Simulation summary

## gaseous Zn(SMe), name: (methanethiolato)zinc
ωB97M-V//ωB97X-D3(BJ) results
weight of Zn-centered 4s orbitals in the vertical-ionization hole orbital: 52 %
weight of S-centered 3p orbitals in the vertical-ionization hole orbital: 34 %
ionized-orbital character not attributable to occupied free-atom shells (vertical ionization): 11 %
r_rms of the orbital vacated on vertical ionisation: 2.0 angstrom

## gaseous ZnCl, name: zinc monochloride
ωB97M-V//ωB97X-D3(BJ) results
weight of Zn-centered 4s orbitals in the vertical-ionization hole orbital: 65 %
weight of Cl-centered 3p orbitals in the vertical-ionization hole orbital: 23 %
ionized-orbital character not attributable to occupied free-atom shells (vertical ionization): 11 %
r_rms of the orbital vacated on vertical ionisation: 1.8 angstrom

## gaseous Zn(iPr), name: isopropylzinc
ωB97M-V//ωB97X-D3(BJ) results
weight of Zn-centered 4s orbitals in the vertical-ionization hole orbital: 44 %
weight of C-centered 2p orbitals in the vertical-ionization hole orbital: 32 %
weight of C-centered 2s orbitals in the vertical-ionization hole orbital: 5 %
weight of H-centered 1s orbitals in the vertical-ionization hole orbital: 5 %
ionized-orbital character not attributable to occupied free-atom shells (vertical ionization): 12 %
r_rms of the orbital vacated on vertical ionisation: 2.1 angstrom